First-principles data

Calculations on the reaction O-H* + Ru(EtCp)2 → O-Ru(EtCp)* + EtCpH (Ru(EtCp)2 = bis(ethylcyclopentadienyl)ruthenium) on native oxide of tungsten, modeled as amorphous WO3 with 4.1 OH per nm² (1.46 nm² slab cell, gas phase at 10 Pa) with transition-state theory on optB88-vdW//r2SCAN+rVV10 (remark: r2SCAN+rVV10 missed its lab check on sticking probabilities; a lower path may exist; one patch of a glass that a learned potential made) yield a log10 of the net rate per site in s⁻¹ at 150 °C, ignoring competing reactions of -3.8, a log10 of the net rate per site in s⁻¹ at 250 °C, ignoring competing reactions of -1.5, a log10 of the net rate per site in s⁻¹ at 350 °C, ignoring competing reactions of -0.5 and a log10 of the net rate per site in s⁻¹ at 450 °C, ignoring competing reactions of 0.1.
Calculations on La+Nb co-substituted Hf0.5Zr0.5O2 with the tetragonal P42/nmc structure (cation-site fractions: 12.5% La, 12.5% Nb) (zero stress, one Hf12Zr12La4Nb4O64 special quasirandom structure (SQS)) with r2SCAN+rVV10 yield a Bader charge of La (average) of 2.16 e, a Bader charge of Hf (average) of 2.74 e, a Bader charge of Zr (average) of 2.69 e, a Bader charge of Nb (average) of 2.83 e and a Bader charge of O (average) of -1.33 e.
Calculations on H2 adsorbed on wz-CoO(0001) with 5.7 bridging OH nm⁻², as a model of the native oxide on cobalt (1.40 nm² slab cell, gas phase at 10 Pa) with transition-state theory on r2SCAN+rVV10 (remark: not checked against measurements) yield a log₁₀ of the equilibrium fractional surface coverage of the undissociated molecule at 250 °C, reactions excluded of -7.7.
With RPBE on r2SCAN+rVV10 geometries, we obtain for a short-circuited Mo(110)/Hf0.5Zr0.5O2(001)/Mo(110) capacitor with a polar Pca2_1 film (8 cation layers thick, ordered alloy under +1% biaxial strain, bcc Mo strained to match the film, abrupt interfaces, single domain, polarization relative to cubic fluorite) (remark: the same calculation in r2SCAN+rVV10 missed its lab check; includes any change in the interface's bonding) an n-type SBH difference between polarization states (away from minus toward the electrode) of 0.35 eV.
Calculations on the reaction O-H* + MoCp2H2 → O-MoH(C5H5)2* + H2 (MoCp2H2 = bis(cyclopentadienyl)dihydridomolybdenum) on Cu2O(100) with 5.6 bridging OH per nm² (a model of copper's native oxide) (1.43 nm² cell) with optB88-vdW//r2SCAN+rVV10 (remark: not checked against measurements) yield an overall reaction energy, separated reactants to separated products of -0.41 eV.
Calculations on the gas-phase ion-pair formation e⁻ + InMe(OH)2 → In(OH)2⁻ + CH3⁺ + e⁻ with CCSD(T)//ωB97X-D3(BJ) (remark: not checked against measurements) yield a minimum energy thermochemically required for the reaction at 0 K of 10.03 eV.
With LC-ωPBE-D3(BJ)/SMD//B3LYP-D4, we obtain for hydrolysis of the Ge–O bond in the GeO2 cluster model GeCl3-OGeH3 by H2O in aqueous solution (associative reaction in pure water with 3 more waters included explicitly) (remark: this method missed its lab check; the vibrations don't confirm a saddle) a Gibbs free energy barrier at 25 °C (largest rise from the reactants or any preceding minimum) of 43.7 kJ mol⁻¹ and a log10 of the Eyring rate constant per bond (s⁻¹) in pure water at 25 °C of 5.1.
With r2SCAN+rVV10, we obtain for the etch step (*Si)2(*SiH)GeH + H(g) → (*Si)(*SiH)GeH2 + *Si• (H• breaking the Ge-Si back bond, from the Ge side) on Si0.5Ge0.5(100)-(2×1) with one H per dimer atom (initial Ge site coordination: 1 H at 1.54 Å + 3 Si at 2.40/2.41/2.44 Å, A_cell = 1.22 nm²) (remark: not checked against measurements; one random arrangement of the alloy) a ΔE_rxn (separated reactants → product) of -0.89 eV.
With r2SCAN meta-GGA, we obtain for an O atom (neighbours Zn at 1.97 Å (which has 5 O), Zn at 2.00 Å (4 O), Zn at 2.05 Å (4 O), In at 2.07 Å (5 O); 2.44 Å from the defect) at interstitial H (charge -1; as H on metal; nearest metals Zn at 1.6 Å, Zn at 1.8 Å, In at 2.7 Å, In at 2.7 Å and Zn at 3.2 Å) in InGaZnO4 in the amorphous state (remark: such values missed their lab check; a learned potential made the glass; usually not the lowest form at this charge; includes a lasting rearrangement of the glass) an electric quadrupole coupling constant C_Q of the O-17 nucleus of -2.57 MHz and an asymmetry ηQ of the quadrupole coupling tensor of 0.60.
With RPBE//r2SCAN+rVV10, we obtain for the etch step (*Si)2(*SiF)Si• + CF3I(g) → (*Si)2(*SiF)SiI + CF3(g) (the dangling bond taking I from CF3I) on Si(100)-2×1 with the dangling bond of every dimer atom saturated by one F (cell area 1.18 nm²) (remark: not checked against measurements) an overall reaction energy (isolated reactants to isolated products) of -0.34 eV, a ΔE_rxn from isolated reactants to adsorbed products (before desorption) of -0.26 eV and a desorption energy E_des of the volatile product of -0.07 eV.
Calculations on the aqueous equilibrium [Nb(C4H4O6)(OH)3(H2O)] ⇌ [NbO(C4H4O6)(OH)2]⁻ + H2O + H⁺ (ligand, in any protonation state: L-tartrate) with DLPNO-CCSD(T)/CBS//B3LYP-D4 plus ωB97M-V/SMD solvation with no outer waters and a literature proton hydration energy (remark: the same calculation in ωB97M-V/SMD missed its lab check; the method's mean absolute error on like measurements is 4.4 log units) yield a negative base-10 logarithm of the acid dissociation constant at 25 °C of -2.3.
With CCSD(T)//PBE0-D3(BJ), we obtain for the gas-phase reaction Co2(CO)8 → Co2(CO)7 + CO (remark: not checked against measurements; a large T1 diagnostic; a ground state's spin is unsure) a 298 K enthalpy of reaction of 92.1 kJ mol⁻¹.
With G₀W₀@r2SCAN + r2SCAN relaxation energies, we obtain for interstitial Pd in cubic Y2O3 (Ia-3) (remark: a lower state may be missing; less sure for a partly filled d or f shell; a charge may not be stable; the carriers may be the host's own; the host's gap may be too narrow; not converged with the cell's size; not checked against measurements) an ε(-3/-2) − Ev of 6.19 eV.
Calculations on the aqueous conversion of [FeF4(H2O)2]⁻ (octahedral, sextet) to [FeF4]⁻ (tetrahedral, sextet) (stoichiometry completed with H₂O(l)) with LC-ωPBE-D3(BJ)/SMD//B3LYP-D4 with no outer waters (remark: not checked against measurements) yield a ΔG⦵ at 25 °C of -17.3 kJ mol⁻¹.
Calculations on the electron-induced dipolar dissociation of gaseous V(O)H into O⁻ and VH⁺ with r2SCAN-D4//ωB97X-D3(BJ) (remark: not checked against measurements) yield a minimum energy thermochemically required for the reaction at 0 K of 12.22 eV.
With transition-state theory on HSE06-D3(BJ)//r2SCAN+rVV10, we obtain for the reaction O-H* + Hf(NO3)4 → O-Hf(NO3)3* + HNO3 on a-SiO2 with a surface OH coverage of 4.1 per nm² (1.45 nm² slab cell, gas phase at 10 Pa) (remark: r2SCAN+rVV10 missed its lab check on sticking probabilities; one patch of a glass that a learned potential made; the slab has a lower form) an Arrhenius activation energy at 250 °C, relative to the adsorbed state of 1.12 eV, a base-10 logarithm of the unimolecular rate constant from the adsorbed state in s⁻¹ at 250 °C of 3.8, a log10(k_rev/s⁻¹) at 250 °C of 7.8 and a log10 of the reactive uptake coefficient at 250 °C of -4.0.
Calculations on slip by 1/2[1-11] on (110) in WSi2 (I4/mmm) (between atomic planes 2.29 Å apart, under 2% compressive biaxial strain in the plane) with r2SCAN meta-GGA (remark: not checked against measurements) yield an unstable SFE with both in-plane and out-of-plane relaxation of 2329 mJ/m² and a fractional slip displacement at the energy maximum, with lateral as well as normal relaxation of 0.28.
With DFT (PBEsol), we obtain for Mn at the Cu(111)/α-quartz SiO2(0001) coincidence interface with O-terminated SiO2 (areal solute density 1/0.66 nm⁻², commensurate 4:1 surface cells, θ = 0°, ε(SiO2) = 2.8%, 2.8%) (remark: the same calculation in r2SCAN missed its lab check; an idealized interface, with no sites tried inside the SiO2; the fracture surfaces are metastable; the conductor would break within itself first; the bare oxygen-rich face may have a lower form) a Rice-Wang change in work of separation per solute atom, solute on the Cu fracture surface (negative if embrittling) of 0.92 eV.
Calculations on a slab model of the monoclinic HfO2 (100) surface (P21/c, free-standing, 6 cation layers) (clean surface, 2×1 supercell) with r2SCAN+rVV10 (remark: not checked against measurements) yield a mean cation q_Bader (cation layer 1 from the surface, two-face average) of 2.57 e, a mean cation q_Bader (cation layer 2 from the surface, two-face average) of 2.64 e and a mean cation q_Bader (cation layer 3 from the surface, two-face average) of 2.65 e.
With G₀W₀@r2SCAN + r2SCAN+rVV10 relaxation energies, we obtain for Rh on Mo's site in 2H-MoS2 (P63/mmc) (remark: less sure for a partly filled d or f shell; a charge may not be stable; a lower state may be missing; not converged with the cell's size; not checked against measurements) an ε(-2/-1) − Ev of 1.48 eV.
With ωB97M(2) with measured sublimation enthalpies, we obtain for the reaction Ru(cymene)(tmm)(g) + 7/2 chd(g) → Ru(s) + 35/6 C6H6(g) + 13/2 H2(g) (chd: 1,3-cyclohexadiene, cymene: p-cymene, tmm: trimethylenemethane) (remark: the same calculation in ωB97M-V missed its lab check) an enthalpy of reaction at 298 K of -0.01 eV.
With DFT (PBEsol), we obtain for tetragonal (P42/nmc) Hf0.5Zr0.5O2 with Ho on 6.25% of the cation sites and compensating vacancies on 1.56% of the O sites (stress-free, one quasi-random Hf15Zr15Ho2O63 cell) (remark: not checked against measurements) an average high-frequency dielectric constant ε∞ of 5.33.
With ωB97M-V//ωB97X-D3(BJ), we obtain for the gas-phase ligand exchange PtCl2(CO)2 + Zn(C2H5)2 → Pt(C2H5)Cl(CO)2 + Zn(C2H5)Cl (remark: not checked against measurements) a H(products) − H(reactants) at 298 K of -111.7 kJ mol⁻¹, a ΔG of reaction at 100 °C and 1 bar of -111.6 kJ mol⁻¹, a ΔG of reaction at 200 °C and 1 bar of -111.5 kJ mol⁻¹, a ΔG of reaction at 300 °C and 1 bar of -111.4 kJ mol⁻¹ and a ΔG of reaction at 400 °C and 1 bar of -111.2 kJ mol⁻¹.
With B3LYP-D4/C-PCM with no outer waters, we obtain for aqueous [Ag(CN)3]²⁻ (trigonal planar, singlet, ligand bound by 3 C; ligand, in any protonation state: cyanide) a zero point energy EZP of 53.2 kJ mol⁻¹ and a coordination number of Ag of 3.